Formula  Symmetry  System  Theory  Theoretical lowest direct bandgap [eV]  measured
Si5GeN8  Pm  +1.5% uniaxial strain along [100]  HSE06@PBE  5.752  -
Mg3SSe2  P3m1  -  PBE0@PBE  4.211  -
Rh2O3(II)-type gallium(III) oxide  -  -  HSE06@PBE  4.280  Ga2O3 (β, C2/m): smallest direct gap = 4.9 eV (ARPES)
AlBN2  Pmm2  at 2 GPa  rev-vdW-DF2  2.458  -